tetragonal Pb4 Sn1 Te5 in I4/mmm, #139 by r2SCAN+rVV10 => hole effective mass (harmonic mean over directions) 0.117 m_e
trigonal Ba1 Co1 O2 in P3121, #152, (10-10) surface plane, thickness t = 6.6 Å by HSE06 => EA 1.5 eV
LaCe3Pt16In4 in P-43m by MACE-MPA-0 (machine-learned potential) => speed of sound (shear waves, polycrystal) 1.907 km/s, Debye temperature (elastic) 239.1 K
orthorhombic Bi2 Ca1 Nb1 O8 in Cmmm, #65, (010) surface plane, thickness t = 7.1 Å by HSE12 => density of states within about 0.2 eV of the Fermi energy 0.138 states/eV per atom
Nb1 Pt3 Rh1, (001)-oriented film, thickness ≈ 8 Å, indexed as {110} in the underlying tetragonal cell by HSEsol => calculated band gap 0.0 eV
rhombohedral Co1 Fe2 Mn2 in R-3m, #166 by r²SCAN => average volume per atom 10 Å3/atom
tetragonal Cu1 Ga1 Si2 Sr1 in I-4m2, #119, (100) surface plane, thickness t = 4.3 Å by r2SCAN+SOC => work function Φ 3.5 eV
Ca1 Cl4 Mn1, 2D form by LDA => EA 4.6 eV
monoclinic C1 O3 Sr1 in P21/m, #11, (010) surface plane, thickness t = 10.1 Å by SevenNet-l3i5 (machine-learned potential) => specific surface energy 0.7 J/m^2
tetragonal Pb2 Se1 Te1 in P4/nmm, #129, (101) surface plane, thickness t = 8.4 Å by vdW-DF-cx => EA 4.0 eV
trigonal Ag2 S2 Sr1 in P-3m1, #164, (0001) surface plane, thickness t = 20.7 Å by r²SCAN => EA 3.6 eV
tetragonal Ac1 N4 P1 Zn2 in I-42m, #121, As-for-N substitution (As_N), 1-in-16 replacement by PBEsol => substitution energy 2.6 eV
monoclinic Ag2 La2 Sn3 in P21/m, #11 by PBEsol => density of states within about 0.4 eV of the Fermi energy 0.333 states/eV per atom
bridgmanite (MgSiO3), Cu-for-Mg substitution (Cu_Mg), 1-in-8 replacement by r²SCAN => substitution energy 5.4 eV
orthorhombic La1 P1 Te1 in Pnma, #62, (010) surface plane, thickness t = 8.0 Å by HSEsol => calculated band gap 0.4 eV
cubic Ge1 Ni6 Si1 in Fm-3m, #225 by r²SCAN => average volume per atom 11 Å3/atom
tetragonal In1 Pd1 Zr6 in I4/mmm, #139, (100) surface plane, thickness t = 4.4 Å by HSE12s => calculated band gap 0.0 eV
tetragonal In2 Rh2 Sn1 in P4/mbm, #127, (100) surface plane, thickness t = 3.5 Å by vdW-DF-cx => density of states within about 0.2 eV of the Fermi energy 0.805 states/eV per atom
Cd8S7Se in Pmm2, Mn substituting for Cd (site 2 of 6), 1 in 16 by PBEsol+DMFT => max. long-lived d moment (PM state) 4.789 μB, instantaneous d-shell moment (maximum over sites) 4.811 μB
orthorhombic Bi1 O8 Sb1 Sc2 in Cmmm, #65, (010) surface plane, thickness t = 10.4 Å by LAK => calculated band gap 1.0 eV
trigonal Co2 La6 Rh1 in P-31m, #162, (11-20) surface plane, thickness t = 3.5 Å by r²SCAN => work function Φ 2.8 eV
orthorhombic Co21 Ni2 Pt1 in Immm, #71 by PBEsol => net magnetic moment μ 1.5 μ_B/atom
monoclinic As1 Ir2 La2 P3 Ru2 in C2, #5 by r²SCAN => ΔH_f -1.1 eV/atom
orthorhombic Mg1 S1 in Pmmn, #59, Au-for-Mg substitution (Au_Mg) (site 2 of 2), 1-in-24 replacement by PBE0 => calculated largest gap near E_F 2.436 eV, calculated occupied-unoccupied gap 1.982 eV, cell spin magnetic moment 1 μB, maximum local spin moment 0.303 μB